DFT results

Ge2Bi3SbSe8 in Pm / HSE06 (remark: doubtful: it includes the strain energy of another functional's geometry) / energy of mixing from GeBi2Se4 and GeSb2Se4 in the R3m structure 0.746 meV/atom
GeBiSbSe4 in Pm / SCAN+rVV10 (remark: doubtful: it includes the strain energy of another functional's geometry) / energy of mixing from GeBi2Se4 and GeSb2Se4 in the R3m structure 0.650 meV/atom